Calculated properties

compound  symmetry  case  theory  remark  result
Hg3ZnS4  #215  neutral sulfur monovacancy, 32-atom cell, chemical potentials of the pure elements  DFT (PBEsol)  -  formation energy 1.55 eV
IrWO5  #38  oxygen-site fluorine (next to 2 Ir and 1 W), 1-in-20 replacement  hybrid DFT (HSE06)  -  substitution energy -0.21 eV
MgIr4  -  slab cut parallel to the (110) plane, ~13 Å thick ({210} of the parent cubic lattice), outermost Ir replaced by Ru  DFT (PBEsol)  -  mean distance to the nearest neighbour 2.598 Å; height between the outermost atoms 11.60 Å; distance from a replaced site to the nearest atom of the rest of the film 2.516 Å
Mn4ZnGaC2  #187  -  BEEF-vdW  doubtful: it includes the strain energy of another functional's geometry  formation energy -0.12 eV per atom